[HSE06 on r2SCAN geometries] amorphous InGaZnO4 of low density (4.75 g/cm³), Zn atom (neighbours O at 1.86, 1.88 and 1.91 Å; nearest metal Ga at 3.06 Å; 4.62 Å from the defect) at an O vacancy (charge +1; the missing O was bonded to 1 Ga and 2 Zn; nearest metals Ga at 1.8 Å, Zn at 2.6 Å, Zn at 2.8 Å, In at 3.0 Å and Ga at 3.7 Å) (remark: a learned potential made the glass; this form is never the stable one in HSE06): net s spin on the atom (in its PAW sphere) = 0.004 electrons, net p spin on the atom (in its PAW sphere) = 0.003 electrons, net d spin on the atom (in its PAW sphere) = 0.001 electrons
[r2SCAN] amorphous oxide of In and Ga in the atomic ratio 1:5, In atom (neighbours O at 2.06, 2.10, 2.18, 2.20, 2.28 and 2.41 Å; nearest metal Ga at 2.96 Å; 4.02 Å from the defect) at an O vacancy (charge +1; the missing O was bonded to 3 Ga; nearest metals Ga at 1.7 Å, Ga at 1.9 Å, Ga at 2.2 Å, Ga at 3.4 Å and Ga at 3.5 Å) (remark: a learned potential made the glass; this form is never the stable one in HSE06): net s spin on the atom (in its PAW sphere) = 0.003 electrons, net p spin on the atom (in its PAW sphere) = 0.002 electrons, net d spin on the atom (in its PAW sphere) = 0.001 electrons
[HSE06 on r2SCAN geometries] amorphous oxide of In and Zn in the atomic ratio 1:5, Zn atom (neighbours O at 1.93, 1.96, 2.16 and 2.18 Å; H at 1.64 Å; nearest metal Zn at 2.83 Å; 1.64 Å from the defect) at interstitial H (charge 0; as H on metal; nearest metals Zn at 1.6 Å, Zn at 1.8 Å, In at 2.7 Å, Zn at 2.9 Å and Zn at 2.9 Å) (remark: a learned potential made the glass; the structure isn't a minimum in HSE06; this form is never the stable one in HSE06): net s spin on the atom (in its PAW sphere) = -0.001 electrons, net p spin on the atom (in its PAW sphere) = 0.006 electrons, net d spin on the atom (in its PAW sphere) = 0.063 electrons
[r2SCAN] Ga₂O₃ in the amorphous phase, Ga atom (neighbours O at 1.82, 1.83, 1.86 and 1.89 Å; nearest metal Ga at 2.96 Å; 2.49 Å from the defect) at interstitial H (charge 0; as H on metal; nearest metals Ga at 1.8 Å, Ga at 2.5 Å, Ga at 2.5 Å, Ga at 2.8 Å and Ga at 3.0 Å) (remark: a learned potential made the glass; this form is never the stable one in HSE06): net s spin on the atom (in its PAW sphere) = -0.004 electrons, net p spin on the atom (in its PAW sphere) = -0.006 electrons, net d spin on the atom (in its PAW sphere) = 0.000 electrons
[r2SCAN] amorphous In-Ga-Zn oxide (In:Ga:Zn = 5:1:3), O atom (neighbours Zn at 1.91 Å (which has 4 O), In at 2.06 Å (3 O), In at 2.16 Å (6 O), Zn at 2.21 Å (5 O); 3.43 Å from the defect) at an O vacancy holding one H (charge 0; as H on metal; the missing O was bonded to 2 In, 1 Ga and 1 Zn; nearest metals Ga at 2.0 Å, In at 2.1 Å, In at 2.2 Å, Zn at 2.4 Å and In at 3.4 Å) (remark: a learned potential made the glass; this form is never the stable one in HSE06): net s spin on the atom (in its PAW sphere) = 0.003 electrons, net p spin on the atom (in its PAW sphere) = 0.049 electrons